Calculated properties

PET-MAD-S 1.6+D3(BJ) (machine-learned potential) predicts that a two-dimensional crystal of BiGeTe3 (space group P-31m) (2-layer-thick film) has a cleavage energy Ecl of 0.3 J/m^2.